With PBE0-D3(BJ)//ωB97X-D3(BJ), we obtain for the homogeneous gas-phase protolytic reaction between AlF₂I and HI producing AlFI₂ and HF (remark: the same calculation in ωB97M-V missed its lab check on activation energies; the saddle lies below the separated products) an enthalpy of activation at 298 K (singlet pathway, from separated reactants) of -14.3 kJ mol⁻¹.